First-principles data

## aqueous wet-etch step in which water breaks the Si-Cl bond of the post-halogen-etch silicon model cluster SiH(SiH3)2-Cl, associative reaction in pure water with 3 more waters included explicitly
PBE0-D3(BJ)/SMD//B3LYP-D4 results
remark: this method missed its lab check; no saddle was found, so a constrained structure stands in for it
ΔG‡(TS1) vs. separated reactants (Si–O formation, 25 °C): 30.2 kJ mol⁻¹